We ran MACE-MPA-0 (machine-learned potential) on CsAuHgTe2 in Cmme, orthorhombic and found that its V/N is 39.7 Å³ per atom.
When IrB in Cmcm (+3% biaxial strain in the (010) plane) is calculated with DFT-PBEsol, the V/N is 11.6 Å³ per atom.